{"formula": "monoclinic CuGdKO3", "sg": "C2/m", "xc": "r2SCAN+U with independent particles and r2SCAN+U's gap, where absorption reaches 1 per μm", "E(α = 1 μm⁻¹) [eV]": 1.90}
{"formula": "Cu2AlBSe4", "sg": "I-4", "case": "gap: own, wavelength: 589, thickness: 500", "xc": "r2SCAN with independent particles and r2SCANh's gap, where absorption reaches 1 per μm", "E(α = 1 μm⁻¹) [eV]": 2.74}
{"formula": "γ-Ni2O4Si", "xc": "r2SCAN+U with independent particles and r2SCAN+U's gap, where absorption reaches 1 per μm", "remark": "0.39 eV above the gap", "E(α = 1 μm⁻¹) [eV]": 4.08}
{"formula": "orthorhombic BaO3Ti", "sg": "Amm2", "xc": "r2SCAN with independent particles and HSE06's gap, where absorption reaches 1 per μm", "remark": "by direct transitions alone, 0.48 eV above the indirect gap", "E(α = 1 μm⁻¹) [eV]": 4.23}
{"formula": "chalcopyrite MgP2Sn", "case": "gap: HSE06, wavelength: 589, thickness: 500", "xc": "r2SCAN with independent particles and HSE06's gap, where absorption reaches 1 per μm", "E(α = 1 μm⁻¹) [eV]": 2.35}
{"formula": "rhombohedral CaSn4Te5", "sg": "R-3m", "xc": "r2SCAN+rVV10 with independent particles and HSE06's gap, where absorption reaches 1 per μm", "E(α = 1 μm⁻¹) [eV]": 0.76}
{"formula": "tetragonal BeCd4S5", "sg": "I-4", "case": "gap: HSE06, wavelength: 589, thickness: 30", "xc": "r2SCAN with independent particles and HSE06's gap, where absorption reaches 1 per μm", "E(α = 1 μm⁻¹) [eV]": 2.67}
{"formula": "Ni2GeO4", "sg": "Fd-3m", "case": "gap: own, wavelength: 413, thickness: 200", "xc": "r2SCAN+U with independent particles and r2SCAN+U's gap, where absorption reaches 1 per μm", "remark": "0.94 eV above the gap", "E(α = 1 μm⁻¹) [eV]": 3.76}